Calculated properties

With r2SCAN+rVV10, we obtain for InCl3 adsorbed on amorphous SiO2 with 4.1 OH per nm² (coverage 0.69 per nm², intact) (remark: one small patch, and a learned potential made the glass; the surface is metastable, as it has a lower form) a surface preparation energy (distortion to the adsorption geometry) of 0.29 eV, a molecular deformation energy on adsorption of 0.18 eV, an E_int between the deformed adsorbate and surface of -1.89 eV, a non-local dispersion part of the adsorption energy of -0.28 eV, a change in zero-point energy upon adsorption of 0.02 eV and a highest harmonic wavenumber of the adsorbate of 387 cm⁻¹.